## orthorhombic Cu6AsPS4Se4 (#38)
LDA results
remark: doubtful: it includes the strain energy of another functional's geometry
energy of mixing from Cu3AsS2Se2 and Cu3PS2Se2 in the Fmm2 structure: 4.851 meV/atom